First-principles data

* ordered Cd0.5Hg0.5Te, (11-20) thin film, about 9 Å thick ({110} on the underlying cubic axes), with Se for the outermost Te: DFT-PBE EA 4.55 eV
* (11-20)-oriented trigonal lanthanum yttriate surface in P-3m1, 3.8 Å film: DFT-PBE EA 1.48 eV
* (11-20)-oriented rhombohedral InAlCTe surface in R3m, 5.8 Å film: DFT-PBE EA 4.29 eV
* Sb2Se3 in Pnma, sheet, 2 layers: DFT (LDA) EA 4.34 eV [experimental value: Sb2Se3 (Pnma): electron affinity 4.15 eV]
* rhombohedral ScFeCl6 in R3, two-dimensional crystal, 1 layer: HSEsol EA 5.76 eV
* (0001)-oriented alpha-quartz silicon dioxide surface, 5.5 Å film: HSE06@PBE EA 4.21 eV [experimental value: SiO2 (amorphous): electron affinity 0.9 eV (298 K)]
* AlBN2, (11-20) film, about 7 Å thick (on the ordered crystal's own axes), with Ga for the outermost Al: DFT-PBE EA 3.10 eV
* orthorhombic ordered GeSe0.5Te0.5 in Pmc21, two-dimensional crystal, 2 layers: rev-vdW-DF2 (remark: doubtful: the cells may differ in a second way, such as a distortion that only some of them made, so their differences needn't come from the stated change) EA 3.90 eV
* (11-20)-oriented rhombohedral ordered CdSe0.2Te0.8 surface in R3m, 4.6 Å film: DFT-PBE EA 3.56 eV
* GeAsSe, In at the Ge position (site 2 of 2) in a sheet, 1 in 8: r2SCAN+D3(BJ) EA 5.74 eV
* (001)-oriented tetragonal dibarium titanate surface in I4/mmm, 6.7 Å film: DFT-PBEsol EA 1.51 eV
* (11-20)-oriented CuPt-ordered InP0.5As0.5 surface, 8.4 Å film: DFT (LDA) EA 4.13 eV
* orthorhombic Cu2WP2Cl2 in Fmm2, two-dimensional crystal, 1 layer: r2SCAN+D3(BJ) (remark: doubtful) EA 3.67 eV
* Sn4GeSeTe4 in R3m, (11-20) surface, 8.8 Å film: DFT (LDA) EA 4.29 eV
* CdHg2Zn3Se6 in Cm, (010) surface, 6.3 Å film: PBEsol+D3 EA 4.42 eV
* (11-20)-oriented trigonal Zn3STe2 surface in P3m1, 4.1 Å film: HSE06@PBE EA 2.70 eV